Computed values

ordered Hf0.5Zr0.5O2 [Pc, No. 7], C-Sr pair (C_O–Sr_Hf), polar orthorhombic phase, Hf and Zr in alternate (001) planes, charge -1, spin 1/2, on the O site with 2 Hf and 1 Zr at a mean 2.11 Å, about C1 symmetry, nucleus: O with 2 Hf at 2.16 to 2.46 Å and 2 Zr at 2.18 to 2.19 Å, 2.65 Å from the atom with the most spin by HSE06 => p-orbital spin population in the atom's PAW sphere 0.020 electrons
amorphous In-Zn oxide (In:Zn = 1:1), O atom (bonded to 2 In and 1 Zn; 3.21 Å from the defect) at interstitial H (charge +1; as a hydroxyl; nearest metals Zn at 2.2 Å, In at 2.6 Å, In at 2.7 Å, In at 2.7 Å and In at 2.9 Å) by LAK on r²SCAN geometries (remark: such values missed their lab check; a learned potential made the glass) => ¹⁷O quadrupole coupling constant (C_Q) 2.47 MHz
Ru substituting for Al at the coincidence interface of Al3Sc(111) with Ti-terminated TiN(111), preferred site, area per solute 0.87 nm², surface cell ratio 1:4, relative rotation 0°, residual TiN strain -3.4% / -3.4% by r2SCAN (remark: an idealized interface, with no sites tried inside the TiN) => shortest Ru–Al interatomic distance involving the solute 2.74 angstrom, shortest Ru–Sc interatomic distance involving the solute 2.75 angstrom, volume of the Voronoi polyhedron around the Ru solute 16.0 Å³
thermal ALD of Cu on Cu(111) from Cu(P(CH3)3)(acac), then O2, then NH3, doses: 10 Pa for 2 s then 100 Pa for 10 s then 100 Pa for 10 s, with 5 s purges, acac: acetylacetonate by a mean-field microkinetic model on rev-vdW-DF2 (worse than guessing on published processes) (remark: this model missed its lab check; the model has no sink for the precursor's carbon, so any that stays limits growth; saturation is unsure, as dense layers rebuild the surface; unlimited, CVD-like growth from an endless supply of gas, with solid Cu3N (which is unstable to its elements at 300 °C, and so stands for an impure film) favoured) => net Cu gain per ALD cycle at a substrate temperature of 200 °C 75000 atoms/nm²